First-principles data

A neutral Al-on-Ni antisite (site 2 of 3) in Sr2Ni4AlGe3 (space group P-4m2) (30-atom cell) was studied in r²SCAN, where its mean outward relaxation of the nearest neighbours around the defect equals 0.135 Å and its displacement d_max of the most displaced host atom equals 0.169 Å.

Within r²SCAN+rVV10, a neutral Hf-on-Zr antisite in Hf2ZrCr2N5 (space group R-3m) (40-atom cell, from the pure elements) (remark: doubtful: it includes the strain energy of another functional's geometry) is found to have a defect formation enthalpy ΔH_f of 0.20 eV.

ordered InSe₀.₅S₀.₅ (space group Pmn2₁) was studied in MACE-MPA-0+D3(BJ) (machine-learned potential), where its lowest zone-centre optic mode frequency (negative when imaginary) equals 19.89 cm⁻¹.

Se_{S} in CuY₂S₂Te₂O₁₄ (space group P1̄) (site fraction 1/6) was studied in r²SCAN, where its highest spin magnetic moment among all atomic sites equals 0.698 Bohr magnetons.

Within vdW-DF-cx, the (100) surface of PdAu4Ag3 (space group I4/mmm) (6.1 Å film) (remark: doubtful: it includes the strain energy of another functional's geometry) is found to have a surface energy σ of 1.53 J/m².

Within EAM (force field), a (100)-oriented Cu₃Pt₄W surface (space group I4/mmm) (d_slab = 5.8 Å) is found to have a surface energy σ of 2.35 J/m².

Tl_{K} in perovskite NiKF₃ (site fraction 1/6) was studied in GGA-PBEsol, where its substitution energy E_sub equals 2.48 eV.

Within HSE03, a (100)-oriented ordered PbS₀.₅Se₀.₅ surface (space group P4/nmm) (d_slab = 13.0 Å) (remark: doubtful: it includes the strain energy of another functional's geometry) is found to have a surface energy σ of 0.25 J/m².

Zr_{Ag}× in AgZr₄ (space group I4/mmm) (25-atom host supercell, Zr-rich regime) was studied in MACE-MPA-0 (machine-learned potential), where its defect formation enthalpy ΔH_f equals 0.62 eV.

Within MS0, the (100) surface of MoCr4 (space group I4/m) (16.1 Å film) is found to have a DOS within ~0.2 eV of E_F of 0.738 states/eV per atom.

V_{Al}× (14-fold site) in Al₈Ni₄Ca (space group C2/m) (26 atoms/cell) was studied in r²SCAN, where its mean outward relaxation of the nearest neighbours around the defect equals 0.007 Å and its displacement d_max of the most displaced host atom equals 0.263 Å.

Within AM05, Hᵢ× in AlIn₂Hf₉ (space group P4/mmm) (24-atom supercell, referenced to the pure elements) (remark: doubtful: it includes the strain energy of another functional's geometry) is found to have a defect formation enthalpy ΔH_f of -0.70 eV.

Within GGA-PBEsol, WTiN₂ (space group P3m1) is found to have a theoretical band-gap energy of 0.00 eV.

a (112̄0)-oriented ordered Ba₀.₅Sr₀.₅Cl₂ surface (space group R3̄m) (d_slab = 5.0 Å) was studied in rMS-RPBEl, where its E_vac − E_CBM equals 1.08 eV.

The (100) surface of CaY2O2 (space group I4/mmm) (7.8 Å film) was studied in r²SCAN, where its mean nearest-neighbor separation equals 2.430 Å, its slab thickness between the outermost nuclei equals 6.654 Å and its closest atom–atom distance equals 2.158 Å.

a (010)-oriented Ti₂HfSiO₈ surface (space group Imm2) (d_slab = 9.7 Å) was studied in HSE06, where its surface energy σ equals 0.93 J/m².